Mg-Ti-Pt-Pd compound MgTiPtPd (space group No. 216) | PET-OMat-S (machine-learned potential) (remark: without LO-TO splitting) | ω$_{max}$(Γ): 288 1/cm
Hf-V compound HfV$_{3}$ (space group No. 225) | r2SCAN (remark: without LO-TO splitting) | ω$_{max}$(Γ): 233 1/cm
Sr2ScNbO6 (space group Fm-3m) | MACE-MPA-0 (machine-learned potential) (remark: without LO-TO splitting) | ω$_{max}$(Γ): 806 1/cm
barium magnesium copper phosphide BaMgCu$_{2}$P$_{2}$ (space group No. 164), +1% biaxial strain in the (11-20) plane, other dimensions held | r2SCAN (remark: without LO-TO splitting) | ω$_{max}$(Γ): 263 1/cm
RbBiSTe (space group No. 160) | r2SCAN (remark: without LO-TO splitting) | ω$_{max}$(Γ): 206 1/cm
LaAgOS (space group Cmme) | PBEsol (remark: without LO-TO splitting) | ω$_{max}$(Γ): 460 1/cm
SeF4 (space group P21) | rVV10 (remark: without LO-TO splitting) | ω$_{max}$(Γ): 658 1/cm
FeOCl-type zirconium nitride bromide | r²SCAN+D3(BJ) (remark: without LO-TO splitting) | ω$_{max}$(Γ): 658 1/cm
MgCu2GeTe4 (space group I-42m), +4.5% biaxial strain in the (001) plane, other dimensions held | PBEsol (remark: without LO-TO splitting) | ω$_{max}$(Γ): 220 1/cm
LaAu2AgZn2 (space group P-3m1) | MACE-MPA-0 (machine-learned potential) (remark: without LO-TO splitting) | ω$_{max}$(Γ): 147 1/cm
MgSnN$_{2}$ (magnesium tin nitride) (space group No. 122) | PBEsol (remark: without LO-TO splitting) | ω$_{max}$(Γ): 636 1/cm
CGe$_{2}$Si$_{5}$ (space group No. 121), +1.5% shear strain between [110] and [001] | PBEsol (remark: without LO-TO splitting) | ω$_{max}$(Γ): 668 1/cm
Ni-Ta compound NiTa (space group No. 129) | r2SCAN (remark: without LO-TO splitting) | ω$_{max}$(Γ): 226 1/cm
Sn$_{4}$PbGeSi$_{2}$ (space group No. 8) | LDA (remark: without LO-TO splitting) | ω$_{max}$(Γ): 376 1/cm
rubidium scandium manganese chloride RbScMnCl$_{6}$ (space group No. 149) | PBEsol (remark: without LO-TO splitting) | ω$_{max}$(Γ): 314 1/cm
Sn$_{6}$SiC (space group No. 156), -0.75% biaxial strain in the (0001) plane | PBEsol (remark: without LO-TO splitting) | ω$_{max}$(Γ): 523 1/cm